When AuAl₂ (space group Fm-3m, No. 225) (fluorite-type structure, in shear on (111) along [11-2], other stresses relaxed) is calculated with r2SCAN, the minimum eigenvalue of the acoustic tensor at 14% shear strain is 15.2 GPa and the minimum eigenvalue of the acoustic tensor at 17.5% shear strain is 12.4 GPa. When SiO₂ (space group P4₁2₁2, No. 92) (α-cristobalite structure, in tension along [110], other stresses relaxed) is calculated with r2SCAN (remark: the structure may change to another form before the highest stress; past the first instability in r2SCAN), the minimum eigenvalue of the acoustic tensor at 15.6% tensile strain is 21.5 GPa, the minimum eigenvalue of the acoustic tensor at 27.5% tensile strain is 13.6 GPa and the minimum eigenvalue of the acoustic tensor at 52.5% tensile strain is 4.2 GPa. We ran r2SCAN on CoAl (space group Pm-3m, No. 221) (in shear on (110) along [001], other stresses relaxed) (remark: run without spin, though a magnetic state lies lower at the highest stress) and found that its minimum eigenvalue of the acoustic tensor at 24.5% shear strain is 7.2 GPa. When Mo₅Si₃ (space group I4/mcm, No. 140) (W5Si3-type structure, in tension along [110], other stresses relaxed) is calculated with r2SCAN (remark: past the first instability in r2SCAN), the minimum eigenvalue of the acoustic tensor at 12.5% tensile strain is -34.5 GPa and the minimum eigenvalue of the acoustic tensor at 15% tensile strain is 25.8 GPa. We ran r2SCAN on TiSi2 (space group Cmcm) (C49 structure, axes a < c < b, in shear on (010) along [100], other stresses relaxed) and found that its minimum eigenvalue of the acoustic tensor at 14% shear strain is 51.1 GPa and its minimum eigenvalue of the acoustic tensor at 17.5% shear strain is 34.5 GPa. We ran r2SCAN on FeAl (space group Pm-3m, No. 221) (in tension along [110], other stresses relaxed) (remark: a lower, probably false magnetic state was set aside; run without spin, though a magnetic state lies lower at the highest stress) and found that its minimum eigenvalue of the acoustic tensor at 5% tensile strain is 56.1 GPa. When SrF₂ (space group Fm-3m, No. 225) (fluorite-type structure, in shear on (001) along [110], other stresses relaxed) is calculated with r2SCAN, the minimum eigenvalue of the acoustic tensor at 14% shear strain is 25.1 GPa and the minimum eigenvalue of the acoustic tensor at 21% shear strain is 14.7 GPa. We ran r2SCAN on CuAl₂ (space group I4/mcm, No. 140) (C16 structure, in tension along [110], other stresses relaxed) (remark: the structure may change to another form before the highest stress; past the first instability in r2SCAN) and found that its minimum eigenvalue of the acoustic tensor at 15% tensile strain is -11.5 GPa and its minimum eigenvalue of the acoustic tensor at 22.5% tensile strain is -38.7 GPa. When Pt₂Si (space group I4/mmm, No. 139) (in tension along [001], other stresses relaxed) is calculated with r2SCAN, the minimum eigenvalue of the acoustic tensor at 12.5% tensile strain is 14.2 GPa and the minimum eigenvalue of the acoustic tensor at 15% tensile strain is 8.0 GPa. We ran r2SCAN on PtAl2 (space group Fm-3m) (fluorite-type structure, in biaxial tension in (110), equal strains in the plane, free along its normal) and found that its minimum acoustic tensor eigenvalue ρv² under 3% biaxial strain is 13.6 GPa. We ran r2SCAN on Ru (space group Fm-3m, No. 225) (in compression along [100], other stresses relaxed) (remark: run without spin, though a magnetic state lies lower at the highest stress) and found that its stiffness of the softest long-wavelength acoustic mode at 8% compressive strain is 142.2 GPa. When Rh (space group Fm-3m, No. 225) (in uniaxial strain normal to (110), lateral lattice held) is calculated with r2SCAN (remark: run without spin, though a magnetic state lies lower at the highest stress; past the first instability in r2SCAN), the minimum eigenvalue of the acoustic tensor at 12% tensile strain is 5.6 GPa and the minimum eigenvalue of the acoustic tensor at 21% tensile strain is -37.4 GPa. We ran PBEsol on Fe (space group Im-3m) (in shear on (123) along [-1-11], other stresses relaxed) and found that its minimum eigenvalue of the acoustic tensor at 17.5% shear strain is 7.4 GPa. When GeTe (space group R3m, No. 160) (polar rhombohedral structure, in biaxial tension in (10-10), equal strains in the plane, free along its normal) is calculated with r2SCAN (remark: past the first instability in r2SCAN), the minimum acoustic tensor eigenvalue ρv² under 6% biaxial strain is -2.4 GPa, the minimum acoustic tensor eigenvalue ρv² under 8% biaxial strain is -6.4 GPa and the minimum acoustic tensor eigenvalue ρv² under 14% biaxial strain is -12.7 GPa. When SiC (space group F-43m, No. 216) (in shear on (110) along [1-10], other stresses relaxed) is calculated with r2SCAN, the minimum eigenvalue of the acoustic tensor at 45.5% shear strain is 11.4 GPa. When Ti2N (space group P42/mnm) (anti-rutile-type structure, in tension along [001], other stresses relaxed) is calculated with r2SCAN, the minimum eigenvalue of the acoustic tensor at 22.5% tensile strain is 22.9 GPa. When Mo₂C (space group Pbcn, No. 60) (ζ-Fe2N-type structure, axes a < c < b, in shear on (010) along [001], other stresses relaxed) is calculated with r2SCAN, the minimum eigenvalue of the acoustic tensor at 14% shear strain is 49.8 GPa and the minimum eigenvalue of the acoustic tensor at 17.5% shear strain is 32.6 GPa. When CoSi₂ (space group Fm-3m, No. 225) (fluorite-type structure, in shear on (110) along [001], other stresses relaxed) is calculated with r2SCAN, the minimum eigenvalue of the acoustic tensor at 10.5% shear strain is 17.4 GPa.